According to r²SCAN+rVV10, the (100) face of MgIn$_4$ON$_4$ [Cmc2$_1$] has a surface energy of 1.39 J/m².